Computed values

- Mo5Si3 deposition via 5 MoF6(g) + 13 SiH3CH3(g) → Mo5Si3(s) + 10 SiF3CH3(g) + 18 H2(g) + 3 CH4(g): optB88-vdW//rev-vdW-DF2 (remark: this method missed its lab check, putting depositions too far uphill) ΔE_rxn (electronic) -37.00 eV, Gibbs free energy of reaction at 200 °C and 1 bar partial pressure of each gas -43.72 eV, Gibbs free energy of reaction at 300 °C and 1 bar partial pressure of each gas -45.04 eV, Gibbs free energy of reaction at 400 °C and 1 bar partial pressure of each gas -46.40 eV